Simulation summary

crystal	space group	system	method	remark	result
Zr8Cu2AsP	P4/m	-	OFR2	-	mean density of states in a window of roughly ±0.4 eV centred on E_F 0.897 states/eV per atom
Ti3Co3GeSi2	P-6	ε_[0001] = +3%, uniaxial	DFT (r2SCAN)	-	mean transverse normal strain -0.894 %
C5H3ClN2O2	P1	at a pressure of 2 GPa	CAM-B3LYP	-	computed VBM–CBM gap 6.42 eV
Mg2Pt9Ni	P4/mmm	-	hybrid DFT (HSE06)	-	incompressibility 224 GPa
TiSnS2Se2	Cm	-	r²SCAN+D3(BJ)	-	shortest Sn–neighbor distance in the first coordination shell 2.568 angstrom; d_max from Sn to its first coordination shell 2.694 angstrom
Ag2ZnSiSeTe3	Cm	-	PET-MAD-S 1.6+D3(BJ) (machine-learned potential)	-	incompressibility 50 GPa
Hg3SnS4	Pm-3m	cell parameters taken from Pb3SnS4	DFT (r2SCAN)	-	mean density of states in a window of roughly ±0.2 eV centred on E_F 0.200 states/eV per atom
C3H6N2S	P2_1/c	at a pressure of 1 GPa	r²SCAN+D3(BJ)	doubtful: the cells may differ in a second way, such as a distortion that only some of them made, so their differences needn't come from the stated change; without LO-TO splitting	ω_max(Γ) 3540 cm⁻¹